Computed values

compound	system	functional	remark	result
Cu2O(100) with 5.6 bridging OH per 100 Å² (model for the native oxide on copper)	reaction O-H* + CoCp(CO)2 → O-Co(CO)2* + CpH (CoCp(CO)2 = dicarbonyl(cyclopentadienyl)cobalt), 1.43 nm² cell	rev-vdW-DF2//r2SCAN+rVV10	r2SCAN+rVV10 missed its lab check on barriers; its electronic state is in doubt	activation energy from the adsorbed state 1.58 eV; E_TS relative to the separated reactants 0.92 eV
amorphous Si3N4 with surface densities of 4.3 NH2 and 4.3 NH per nm²	reaction N-H* + Ru(tmm)(CO)3 → N-Ru(CO)3(tmm·H)* (Ru(tmm)(CO)3 = tricarbonyl(trimethylenemethane)ruthenium), 1.16 nm² cell	rev-vdW-DF2//r2SCAN+rVV10	not checked against measurements; its edge-sharing tetrahedra may be unusually reactive; one patch of a glass that a learned potential made; the reference surface relaxed to a lower form; the slab has a lower form	adsorbed-product state energy with respect to the isolated reactants -0.23 eV
InGaZnO4 (amorphous, quench rate = 270 K/ps)	O atom (bonded to 2 In, 1 Ga and 1 Zn at 1.96 to 2.23 Å), defect-free, quenched sample 7	HSE06 on r2SCAN geometries	such values missed their lab check; a learned potential made the glass	¹⁷O quadrupole coupling C_Q (eQV_zz/h) -4.29 MHz
second transition state in the aqueous cleavage of the Si-F bond of Si(SiH3)3-F (a cluster model of silicon after a halogen's etch) by water	3 further explicit waters, in pure water, associative path; at this point: Si-F breaks and 2 H transfers	ωB97M-V/SMD//B3LYP-D4	-	Si-F Wiberg bond order (bond to the leaving group) 0.20; IAO partial charge of the central Si 0.63 e; IAO-derived partial atomic charge on the F being displaced -0.68 e
coherently strained 2 ML Ni overlayer on Co(0001)	-	RPBE	the added element's arrangement is assumed	work function Φ 4.9 eV
Si0.5Ge0.5(100)-2×1 with one F saturating the dangling bond of each dimer atom	etch step (*Si)2SiF2 + HF(g) → (*Si)SiF3 + *SiH (HF breaking the Si-Si back bond; once the site has reacted with 1 F2), at the Si that starts bonded to F at 1.59, F at 1.59, Si at 2.33 and Si at 2.34 Å, whose 2.34 Å bond breaks, 1.22 nm² cell	HSE06-D3(BJ)//r2SCAN+rVV10 with a ωB97M-V cluster correction	not checked against measurements; one random arrangement of the alloy	pre-reaction adsorption energy (negative = favorable) -0.43 eV; E(product) − E(separated reactants) -1.29 eV
gas-phase dissociative electron attachment e⁻ + Ti(NH2)(NMe2)2 → Ti(NMe2)2 + NH2⁻	-	B2GP-PLYP-D3(BJ)//ωB97X-D3(BJ)	not checked against measurements	thermochemical threshold E_th(0 K) 3.49 eV
non-crystalline Al2O3 with 7.2 surface OH groups per square nanometer	MoOF4 adsorbed on a full inhibitor layer of acetylacetone (enol) (bound by Hacac + OH* → C5H7O2* + H2O; 3.6 per nm²), less one molecule per cell,, 1.11 nm² cell, gas at 10 Pa	transition-state theory on r2SCAN+rVV10	not checked against measurements; one patch of a glass that a learned potential made; the slab has a lower form; with estimated vibrations	common logarithm of the fraction of sites occupied by the intact molecule at equilibrium at 400 °C, disregarding reactions -4.8
α-cristobalite SiO2(101) at a single-silanol coverage of 4.9 groups/nm²	etch step (*O)3ZrF + HCl(g) → (*O)2ZrClF···*OH (HCl adding across the Zr-O back bond; Zr in place of the reacting Si atom), 1.63 nm² cell	transition-state theory on rev-vdW-DF2//r2SCAN+rVV10	r2SCAN+rVV10 missed its lab check on barriers	log10 of the reaction rate per free site in s⁻¹ from the gas phase at 1 Torr and 250 °C 4.3; log10 of the reaction rate per free site in s⁻¹ from the gas phase at 1 Torr and 600 °C 3.6
binding of the NCS⁻ anion to [Ni(H2O)6]²⁺ yielding [Ni(NCS)(H2O)5]⁺ + H2O in water	ligand, in any protonation state: thiocyanate	r2SCAN-D4/SMD//B3LYP-D4 with no outer waters	the same calculation in ωB97M-V/SMD missed its lab check; the method's mean absolute error on like measurements is 8.8 log units	log10 of the stability constant at 25 °C 8.0
slab model of the antipolar orthorhombic Pbca Hf0.5Zr0.5O2 (100) surface (free-standing, 5 cation layers)	indexed on a 10.0 × 5.2 × 5.1 Å cell, Hf and Zr in alternate planes, bare	r2SCAN+rVV10	the same calculation in HSE06 missed its lab check; the k-mesh can miss a band edge	ionisation energy from the bulk band edge (face with the higher vacuum level) 8.11 eV; ionization energy from the bulk VBM at the surface with the lower vacuum level 7.82 eV
AlCl2⁻ + NSi2H6 channel of dissociative attachment to AlCl2(NSi2H6) in the gas phase	-	ωB97M-V//ωB97X-D3(BJ)	not checked against measurements	thermochemical threshold E_th(0 K) 2.42 eV
zinc blende GaN co-doped with 12.5% Ca and 12.5% Ti on the cation sites	stress-free, one quasi-random Ga36Ca6Ti6N48 cell	r2SCAN+rVV10	not checked against measurements; sensitive to the k-mesh or electronic state	energy difference from the wurtzite phase, E − E_wurtzite 19.7 meV per formula unit
clean (101) facet of anatase-phase TiO2	ordered monolayer of the phosphonic acid C12H11O3P (R-PO(OH)2 → RPO3H* + H*, R = biphenyl-4-yl, H* on a surface anion), 3.45 molecules per nm², 2 per cell	rev-vdW-DF2	not checked against measurements	average reaction energy per adsorbate (uncoated surface and gas as reference, negative = favourable) -2.77 eV; SAM formation energy per area vs the unfunctionalized surface and gas-phase precursor (favorable when negative) -9.6 eV/nm²
substitutional In at the Si site 0.3 Å below the Ni/Si-terminated NiSi(111) surface	axes b < a < c	r2SCAN+rVV10 on rescaled rev-vdW-DF2 geometries	the same calculation in rev-vdW-DF2 missed its lab check on pure metals	ΔE for host + InH3(g) → host with In in place of one Si + 3/2 H2(g) + Si(s) -2.09 eV; segregation energy ΔE_seg referenced to a like site 4.9 Å beneath the surface (negative values favour this site) -1.32 eV
amorphous HfO2 with 6.7 OH per nm²	reaction O-H* + Hf(NMe2)4 → O-Hf(NMe2)3* + HNMe2 (Hf(NMe2)4 = tetrakis(dimethylamido)hafnium) at a full inhibitor layer of ethanol (bound by EtOH + OH* → C2H5O* + H2O; 5.9 per nm²), less one molecule per cell,, 1.19 nm² cell	optB88-vdW//r2SCAN+rVV10	not checked against measurements; one patch of a glass that a learned potential made; the separated products may be too high	ΔE_rxn (separated reactants → separated products) -0.20 eV
CF2C(O)CC(O)O adsorbed on Cu(111)	-	rev-vdW-DF2	-	total net Bader charge summed over the adsorbate atoms -1.40 e; ΔWF on adsorption, 0.9 nm² per adsorbate 0.69 eV; highest harmonic wavenumber of the adsorbate 1651 cm⁻¹
CHNH2 on (110)-oriented tetragonal MoSi2 with a mixed Mo/Si terminating layer	-	rev-vdW-DF2	this method missed its lab check	formation energy E_f with respect to gaseous CH4, NH3 and H2 0.83 eV
isolated neutral K–Te diatomic system	lowest electronic state found, classical scattering by the repulsive part of the potential, by centre-of-mass energy	scalar-relativistic r2SCAN	not checked against measurements	momentum transfer cross-section σ_mt at a collision energy of 100 eV 4.91 Å²; momentum transfer cross-section σ_mt at a collision energy of 300 eV 2.89 Å²; momentum transfer cross-section σ_mt at a collision energy of 1000 eV 1.44 Å²; momentum transfer cross-section σ_mt at a collision energy of 3000 eV 0.706 Å²
reaction NbFCl3(g) + e⁻ → NbFCl2⁻(g) + Cl(g)	-	ωB97M-V//ωB97X-D3(BJ)	not checked against measurements	thermochemical threshold E_th(0 K) 2.27 eV
gas-phase dissociative electron attachment e⁻ + Si(NMe2)(OMe)3 → Si(OMe)3 + NMe2⁻	-	B2GP-PLYP-D3(BJ)//ωB97X-D3(BJ)	not checked against measurements	thermochemical threshold E_th(0 K) 3.90 eV
gas-phase reaction CH3NCH2 → CH2N + CH3	-	CCSD(T)//PBE0-D3(BJ)	-	reaction enthalpy at 298 K 300.6 kJ/mol
one N atom replacing one O atom in amorphous In-Zn oxide (In:Zn atomic ratio 1:5)	at an O site originally bonded to Zn at 1.93 Å, Zn at 1.99 Å, Zn at 2.04 Å, Zn at 2.07 Å	r2SCAN meta-GGA	a learned potential made the glass; not checked against measurements, and a related check on crystals missed; one site in one model; in a larger cell the conduction band may take its electrons	ΔE for filling V_O with ½N2 (q = 0 → -1, E_F = E_CBM, negative if favorable) 0.88 eV; ΔE for filling V_O with ½N2 (q = +2 → -1, E_F = E_CBM, negative if favorable) 2.11 eV
c-Si	substitutional Se (Se_Si), in its lowest form at each charge	DD-r2SCAN	-	principal value of the isotropic elastic dipole tensor, P, for q = +1 and E_F = E_VBM (positive = expansive) 3.3 eV